Computed values

[DFT (r2SCAN)] Sc2SnN (11-20) surface [R-3m], film thickness 6.5 Å: surface energy per unit area = 1.5 J/m^2
[DFT (PBEsol)] Sc6In2O [Fm-3m], (111) surface, 5.1 Å film: surface energy per unit area = 1.4 J/m^2
[hybrid DFT (HSE06)] Mg2HfPt3 [P-3m1], (10-10) surface, 3.9 Å film (remark: doubtful: it includes the strain energy of another functional's geometry): surface energy per unit area = 1.6 J/m^2
[DFT (PBEsol)] ordered Sn0.5Ge0.5O2 (001) surface [C2/m], film thickness 14.8 Å: surface energy per unit area = 0.6 J/m^2
[DFT-LDA] Ca2MoO5 [C2], (100) surface, 4.3 Å film (remark: doubtful: it includes the strain energy of another functional's geometry): surface energy per unit area = 1.4 J/m^2
[SevenNet-0 (machine-learned potential)] Hf2AlN (11-20) surface [R-3m], film thickness 6.3 Å: surface energy per unit area = 1.7 J/m^2
[HSEsol] BaIr2B2 [I4/mmm], (101) surface, 11.1 Å film (remark: doubtful: it includes the strain energy of another functional's geometry): surface energy per unit area = 1.7 J/m^2
[DFT (r2SCAN)] RbLaSe2 (11-20) surface [R-3m], film thickness 17.6 Å: surface energy per unit area = 0.6 J/m^2
[vdW-DF3-opt1] CsF2 (001) surface [I4/mmm], film thickness 17.8 Å (remark: doubtful: it includes the strain energy of another functional's geometry): surface energy per unit area = 0.2 J/m^2
[mBEEF] HfAuN (100) surface [I4/mmm], film thickness 7.7 Å (remark: doubtful: it includes the strain energy of another functional's geometry): surface energy per unit area = 1.5 J/m^2
[MACE-MPA-0 (machine-learned potential)] BaCuAs [I41md], (110) surface, 6.2 Å film: surface energy per unit area = 0.5 J/m^2
[hybrid DFT (HSE06)] Sc2O [P-3m1], (11-20) surface, 4.8 Å film (remark: doubtful: it includes the strain energy of another functional's geometry): surface energy per unit area = 1.2 J/m^2
[DFT (r2SCAN)] Sc4RhPd2Au [R-3m], (10-10) surface, 6.7 Å film: surface energy per unit area = 1.5 J/m^2
[DFT (r2SCAN)] SrLaAu3 [Cmcm], (001) surface, 6.9 Å film: surface energy per unit area = 0.9 J/m^2
[DFT-LDA] BaMgAuAg (11-20) surface [R3m], film thickness 7.1 Å (remark: doubtful: it includes the strain energy of another functional's geometry): surface energy per unit area = 1.0 J/m^2
[MACE-MPA-0 (machine-learned potential)] Co5InAl4 [P4/mmm], (110) surface, 8.0 Å film: surface energy per unit area = 1.8 J/m^2
[rMS-RPBEl] CoSi (100) surface [Pnma], film thickness 10.6 Å (remark: doubtful: it includes the strain energy of another functional's geometry): surface energy per unit area = 2.8 J/m^2
[DFT (r2SCAN)] MoNi5 (10-10) surface [P-62m], film thickness 11.3 Å: surface energy per unit area = 2.7 J/m^2
[hybrid DFT (HSE06)] Ga5AlN3Sb3 [Cm], (010) surface, 16.7 Å film: surface energy per unit area = 0.2 J/m^2
[DFT (PBEsol)] Rb2TlBr3 [Immm], (001) surface, 21.5 Å film: surface energy per unit area = 0.2 J/m^2
[r2SCAN+D3(BJ)-ATM] ordered Mg0.25Cd0.25Zn0.5Te (11-20) surface [R3m], film thickness 4.4 Å (remark: doubtful: it includes the strain energy of another functional's geometry): surface energy per unit area = 0.3 J/m^2
[hybrid DFT (HSE06)] K2MnCl4Br2 (101) surface [I4/mmm], film thickness 5.7 Å: surface energy per unit area = 0.1 J/m^2
[PET-OMat-S (machine-learned potential)] WFe5Al4 (101) surface [P4/mmm], film thickness 11.3 Å: surface energy per unit area = 2.4 J/m^2
[hybrid DFT (HSE06)] Ti2RuNi2Al5 [P4/mmm], (110) surface, 6.2 Å film (remark: doubtful: it includes the strain energy of another functional's geometry): surface energy per unit area = 2.0 J/m^2
[MACE-MPA-0 (machine-learned potential)] CuAl5 (110) surface [Pmmm], film thickness 9.0 Å: surface energy per unit area = 0.7 J/m^2
[DFT (r2SCAN)] Ba2SbSnP [P21/m], (010) surface, 9.2 Å film: surface energy per unit area = 0.5 J/m^2
[DFT (r2SCAN)] Ag4Cu (100) surface [P4/nmm], film thickness 8.6 Å: surface energy per unit area = 1.1 J/m^2
[DFT-LDA] CaCu2Al (10-10) surface [P6_3/mmc], film thickness 10.9 Å (remark: doubtful: it includes the strain energy of another functional's geometry): surface energy per unit area = 1.7 J/m^2
[DFT (PBEsol)] MnNiSn (11-20) surface [P6_3/mmc], film thickness 4.3 Å: surface energy per unit area = 1.3 J/m^2
[hybrid DFT (HSE06)] Ta2NbCo9 [R-3m], (0001) surface, 18.5 Å film (remark: doubtful: it includes the strain energy of another functional's geometry): surface energy per unit area = -0.5 J/m^2
[hybrid DFT (HSE06)] CoNiAs (010) surface [Pnma], film thickness 5.2 Å (remark: doubtful: it includes the strain energy of another functional's geometry): surface energy per unit area = 1.8 J/m^2
[hybrid DFT (HSE06)] Ti2MoC3 (001) surface [Pnma], film thickness 13.7 Å (remark: doubtful: it includes the strain energy of another functional's geometry): surface energy per unit area = 3.5 J/m^2